Simulation summary

When tetragonal MgSrCs2I2Br4 (space group I4/mmm) (on the lattice of Cs2CaMgI2Br4) is calculated with HSE, the calculated band gap is 5.0 eV.
We ran evGW@r2SCAN on Li2H4O2BrI (space group Pmm2) (-0.5% uniaxial strain along [001]) and found that its calculated min. direct gap is 7.239 eV.